ZrSiC<sub>2</sub> [R3m], neutral zirconium-on-silicon antisite (ZrSi), 28-atom cell by GGA-PBEsol → mean outward shift of the defect site's first shell of neighbours 0.220 Å, largest shift of a host atom 0.223 Å
Ge<sub>5</sub>SiN<sub>8</sub> [I-4], neutral germanium vacancy defect (VGe) (site 1 of 2), 28-atom cell by r²SCAN → mean outward shift of the defect site's first shell of neighbours -0.003 Å, largest shift of a host atom 0.081 Å
Ba3ZrTi2O9 [P-3m1], neutral O vacancy (next to 2 Ti), 30-atom cell by GGA-PBEsol → mean outward shift of the defect site's first shell of neighbours 0.183 Å, largest shift of a host atom 0.183 Å
In<sub>3</sub>GaO<sub>6</sub> [R3], neutral indium vacancy defect (VIn) (site 3 of 3), 40-atom cell by GGA-PBE → mean outward shift of the defect site's first shell of neighbours 0.181 Å, largest shift of a host atom 0.364 Å
TaWS<sub>4</sub> [P-6m2], neutral tungsten vacancy defect (VW), 24-atom cell by PBE+D3(BJ) → mean outward shift of the defect site's first shell of neighbours 0.037 Å, largest shift of a host atom 0.084 Å
rhombohedral BaTiO3 [R3m], neutral Ti-on-Ba antisite, 35-atom cell by GGA-PBEsol → mean outward shift of the defect site's first shell of neighbours -0.039 Å, largest shift of a host atom 0.226 Å
CaNi<sub>2</sub>P<sub>2</sub> [I4/mmm], neutral calcium vacancy defect (VCa), 25-atom cell by GGA-PBEsol → mean outward shift of the defect site's first shell of neighbours -0.011 Å, largest shift of a host atom 0.026 Å
Sc2PBr3 [P4/mmm], neutral Br vacancy (4-fold site), 24-atom cell by GGA-PBE → mean outward shift of the defect site's first shell of neighbours -0.003 Å, largest shift of a host atom 0.051 Å
InScO3 [P63/mmc], neutral O vacancy (3-fold site), 30-atom cell by GGA-PBEsol → mean outward shift of the defect site's first shell of neighbours -0.003 Å, largest shift of a host atom 0.038 Å
anti-NiAs-type NbN, neutral nitrogen vacancy defect (VN), 36-atom cell by GGA-PBEsol → mean outward shift of the defect site's first shell of neighbours 0.009 Å, largest shift of a host atom 0.043 Å
GaAl<sub>3</sub>N<sub>3</sub>P [P3m1], neutral nitrogen vacancy defect (VN) (next to 1 Al and 3 Ga), 32-atom cell by GGA-PBE → mean outward shift of the defect site's first shell of neighbours -0.170 Å, largest shift of a host atom 0.453 Å
MoPO₅ [P4/n], neutral V_O defect (1-fold site), cell size N_atoms = 28 by r²SCAN → mean outward shift of the defect site's first shell of neighbours 0.514 Å, largest shift of a host atom 0.514 Å
alpha-CsCl, neutral cesium vacancy defect (VCs), 32-atom cell by GGA-PBEsol → mean outward shift of the defect site's first shell of neighbours 0.121 Å, largest shift of a host atom 0.224 Å
Y2O3 [P6/mmm], neutral O vacancy, 30-atom cell by GGA-PBEsol → mean outward shift of the defect site's first shell of neighbours 0.077 Å, largest shift of a host atom 0.079 Å
PtCuNi [F-43m], neutral Cu vacancy, 24-atom cell by GGA-PBEsol → mean outward shift of the defect site's first shell of neighbours -0.234 Å, largest shift of a host atom 0.663 Å
Co<sub>2</sub>HfSi<sub>2</sub> [I4/mmm], neutral silicon vacancy defect (VSi), 25-atom cell by GGA-PBEsol → mean outward shift of the defect site's first shell of neighbours -0.174 Å, largest shift of a host atom 0.254 Å
SnGeO<sub>4</sub> [Cmmm], neutral oxygen vacancy defect (VO) (next to 1 Ge and 2 Sn), 24-atom cell by GGA-PBEsol → mean outward shift of the defect site's first shell of neighbours -0.099 Å, largest shift of a host atom 0.199 Å
In<sub>3</sub>GaSe<sub>2</sub>S<sub>2</sub> [P3m1], neutral sulfur vacancy defect (VS) (site 1 of 2), 32-atom cell by PBE+D3(BJ) → mean outward shift of the defect site's first shell of neighbours -0.233 Å, largest shift of a host atom 0.234 Å
MoTaS4 [P-6m2], neutral Ta-on-Mo antisite, 24-atom cell by rev-vdW-DF2 → mean outward shift of the defect site's first shell of neighbours 0.024 Å, largest shift of a host atom 0.026 Å
HfTaNbC<sub>3</sub> [P3m1], neutral niobium vacancy defect (VNb), 24-atom cell by GGA-PBE → mean outward shift of the defect site's first shell of neighbours 0.053 Å, largest shift of a host atom 0.071 Å
NiCu<sub>2</sub>Al<sub>3</sub> [P2/m], neutral aluminum vacancy defect (VAl) (next to 6 Cu and 2 Ni), 24-atom cell by GGA-PBE → mean outward shift of the defect site's first shell of neighbours -0.168 Å, largest shift of a host atom 0.388 Å
CoNi<sub>3</sub>Si<sub>8</sub> [Cmmm], neutral nickel vacancy defect (VNi) (site 1 of 2), 24-atom cell by GGA-PBE → mean outward shift of the defect site's first shell of neighbours -0.087 Å, largest shift of a host atom 0.113 Å
AgCuNiAl [F-43m], neutral copper vacancy defect (VCu), 32-atom cell by GGA-PBE → mean outward shift of the defect site's first shell of neighbours -0.124 Å, largest shift of a host atom 0.291 Å
RuCuAl<sub>4</sub> [P4/mmm], neutral ruthenium-on-aluminum antisite (RuAl), 24-atom cell by GGA-PBEsol → mean outward shift of the defect site's first shell of neighbours -0.164 Å, largest shift of a host atom 0.561 Å